Computed values

We ran r2SCAN+rVV10 on PaCdI2F6 [Cmmm] and found that its permittivity at 633 nm (ε1) is 0.56 and its permittivity at 633 nm (ε2) is 0.25.
We ran r2SCAN on Sc2TiPtN [P4/mmm] and found that its permittivity at 633 nm (ε1) is 6.6 and its permittivity at 633 nm (ε2) is 14.
We ran r2SCAN on Pd6CaSb [P4/mmm] and found that its permittivity at 633 nm (ε1) is -4.0 and its permittivity at 633 nm (ε2) is 25.
We ran r2SCAN on RuTa3Hf2 [P6_3/mmc] and found that its permittivity at 633 nm (ε1) is -4.6 and its permittivity at 633 nm (ε2) is 34.